First-principles data

Crystal & Space group & Case & Functional & Result \\
\hline
orthorhombic In₁₂NiCo₃ & Amm2 & at p = 3 GPa & r2SCAN meta-GGA & atomic volume 20 Å³ per atom \\
tetragonal GeCO₄ & I4̄ & - & r2SCAN meta-GGA & lowest photon energy hν with α ≥ 10 μm⁻¹ 6.307 eV; R(589 nm) 7.359 %; refractive index at 589 nm 1.744; optical constant k at λ = 589 nm 0.000 \\